Calculated properties

1. Ag<sub>5</sub>Se<sub>4</sub> in I4/m: DFT (PBEsol) elastic stiffness constant C<sub>33</sub> 70.15 GPa, elastic stiffness constant C<sub>44</sub> 3.74 GPa, Poisson's ratio from the Hill-averaged bulk and shear moduli 0.444, speed of sound (longitudinal, polycrystalline) 3.003 km s⁻¹, transverse elastic wave velocity in the polycrystal 0.952 km s⁻¹, Debye temperature from elastic constants 111.7 K
2. TiAl<sub>2</sub>Cl<sub>8</sub> in C2/c: PBEsol+DMFT max. long-lived d moment (PM state) 1.951 Bohr magnetons, largest instantaneous d-shell moment m<sub>inst</sub> 2.070 Bohr magnetons
3. Hf<sub>2</sub>ZnC in R-3m: DFT (PBEsol) mean density of states in a window of roughly ±0.4 eV centred on E<sub>F</sub> 0.403 states/eV per atom
4. zirconium gold nitride Zr₄AuN₃ in P6₃/mmc, neutral V_Zr defect (6-fold site), 48-atom supercell, referenced to the pure elements: DFT (PBEsol) ΔE<sub>f</sub> 4.22 eV
5. Sr<sub>2</sub>ZnO<sub>3</sub> in Immm, N on the O site (next to 1 Zn), on 1 of 15 sublattice sites: DFT (r2SCAN) total spin magnetic moment of the cell 1 Bohr magnetons, largest single-site spin moment (m<sub>max</sub>) 0.680 Bohr magnetons
6. TaAs in P6<sub>3</sub>/mmc, (10-10)-oriented surface, t<sub>film</sub> = 17.3 Å: DFT (r2SCAN) mean density of states in a window of roughly ±0.2 eV centred on E<sub>F</sub> 0.543 states/eV per atom
7. La<sub>2</sub>FePdO<sub>6</sub> in R-3, Pt on the Pd site, on 1 of 4 sublattice sites: DFT (r2SCAN) (remark: not the ground state) mean density of states in a window of roughly ±0.4 eV centred on E<sub>F</sub> 0.128 states/eV per atom, spin polarisation of the electronic states near the Fermi level -95.97 %, total spin magnetic moment of the cell 16 Bohr magnetons, largest single-site spin moment (m<sub>max</sub>) 3.772 Bohr magnetons
8. AgInSeTe in R3m, S on the Te site, on 1 of 7 sublattice sites: vdW-DF-cx (remark: doubtful: it includes the strain energy of another functional's geometry) ΔE<sub>sub</sub> -0.80 eV
9. In3GaSe4 in R3m, Sn substituting for In (site 2 of 3), 1 in 12: DD-r2SCANH (remark: doubtful) calculated maximum gap around the Fermi energy 0.445 eV, total spin magnetic moment of the cell 0.250 Bohr magnetons, largest single-site spin moment (m<sub>max</sub>) 0.042 Bohr magnetons
10. CdHg<sub>2</sub>Se<sub>3</sub> in Cc, (010)-oriented surface, t<sub>film</sub> = 6.5 Å: hybrid DFT (HSE06) (remark: doubtful: it includes the strain energy of another functional's geometry) surface formation energy 0.26 J/m^2
11. Cd<sub>2</sub>OSe in I-42d, (110)-oriented surface, t<sub>film</sub> = 5.9 Å: DFT (PBEsol) E<sub>vac</sub> − E<sub>CBM</sub> 4.46 eV
12. NaScBi<sub>2</sub>O<sub>6</sub> in R3: DFT (r2SCAN) E<sub>f</sub> -1.89 eV/atom
13. Ir3Sn4, (10-11) film, about 7 Å thick, with Ge for the outermost Sn: hybrid DFT (HSE06) WF 4.70 eV
14. La2Ce4CoSn2 in Amm2: AM05+SOC (remark: doubtful) magnetization M 0.22 μB per atom
15. Ru<sub>3</sub>RhPt<sub>2</sub> in P3m1: PET-MAD-S 1.6 (machine-learned potential) E<sub>f</sub> 0.00 eV/atom
16. PtNi<sub>2</sub> in I4<sub>1</sub>/amd, (001)-oriented surface, t<sub>film</sub> = 5.5 Å: hybrid DFT (HSE06) (remark: doubtful: it includes the strain energy of another functional's geometry) surface formation energy 1.47 J/m^2